one-shot HSE06 on r2SCAN+rVV10 orbitals and geometries gives an isolated HfO2(011) slab of 8 cation layers cleaved from the bulk polar orthorhombic Pmn21 phase (indexed on a 3.4 × 5.1 × 3.8 Å cell, bare, faces named by its polarization as cut) (remark: not checked against measurements) a bulk energy difference ΔE, parent phase minus monoclinic (P21/c) phase of 136.2 meV per cation.